Simulation summary

Calculations on La diffusion via vacancies in NbSi2 (niobium disilicide) (P6_222) (substitutional on the Si site, paired with V_Si) with DFT (r2SCAN) yield a Bader charge of La in the lowest-energy configuration of 0.87 e, a μ(La) in the lowest-energy state of 0 μB, a relaxation volume in the lowest-energy state of 13.7 Å^3, a d_min(La-Nb) in the lowest-energy configuration of 2.62 Å and a d_min(La-Si) in the lowest-energy configuration of 2.86 Å.

Calculations on the La_Al defect in IrAl (Pm-3m) with DFT (r2SCAN) yield a net Bader charge of lanthanum of 1.22 e, an atomic magnetic moment of lanthanum of 0 μB, a relaxation volume of 20.1 Å^3, a shortest lanthanum-iridium distance of 2.76 Å and a shortest lanthanum-aluminum distance of 3.07 Å.

Calculations on the La_Ta defect in Ta2C (tantalum hemicarbide) (P-3m1) with DFT (r2SCAN) yield a net Bader charge of lanthanum of 0.95 e, an atomic magnetic moment of lanthanum of 0 μB, a relaxation volume of 10.6 Å^3, a shortest lanthanum-carbon distance of 2.45 Å and a shortest lanthanum-tantalum distance of 2.90 Å.

Calculations on La at an Zr site in a-Cu50Zr50 (arithmetic mean over sites) with DFT (r2SCAN) (remark: a learned potential made the glass) yield a La Bader charge of 0.82 e, a QTAIM atomic volume of La of 22.1 Å^3, an on-site magnetic moment of La of 0 μB and a d_NN of La of 2.86 Å.

Calculations on La diffusion via vacancies in RuTi (Pm-3m) (from substitutional La on the Ru sublattice plus an Ru vacancy, the most stable pair having La on an Ti site) with DFT (r2SCAN) (remark: a structure wasn't relaxed in its final electronic state) yield a q_Bader(La) at the transition state of 0.74 e, a magnetic moment of La at the transition state of 0.07 μB, a defect relaxation volume in the saddle-point configuration of 17.8 Å^3, a d_min(La-Ru) at the TS of 2.53 Å and a d_min(La-Ti) at the TS of 2.58 Å.

Calculations on an La atom dissolved interstitially in amorphous Al3O3N (q = +3 e, averaged over the simulation cells) with DFT (r2SCAN) (remark: a learned potential made the glass) yield a Bader charge of La at the start of migration of 2.12 e, a N↑ − N↓ in the initial state of migration of 0.0 μB, a distance from La to its nearest atom at the start of migration of 2.29 Å and an E_strain(IS) of the amorphous host, migration of 5.73 eV.